half-Heusler LiMgSb was studied in r2SCANh, where its atomic volume equals 24.2 Å^3/atom.